DFT results

r²SCAN gives GdReO4I2 [I-4m2] a maximum local magnetic moment of 6.92 μ_B, a saturation magnetization of 0.00 T and a min(E_non-FM) − E_FM of -1 meV per magnetic atom. r²SCAN gives Li2CdGe [Pmmn] a ρ of 4.94 g cm⁻³, a signed distance to the hull of all other phases (positive above) of 46 meV per atom, a cohesive energy of 2.31 eV per atom and a DOS at the Fermi level of 0.22 per eV per atom. r²SCAN predicts that Mn₂FeSn₂ [C2/m, #12] has a net magnetic moment μ of 1.91 μ_B/atom. r²SCAN gives SrCu₂O₃ [P4/mmm, #123] a maximum local magnetic moment of 0.58 μ_B, a saturation magnetization of 0.10 T, a Fermi-level spin polarization magnitude of 29 % and a min(E_non-FM) − E_FM of 92 meV per magnetic atom.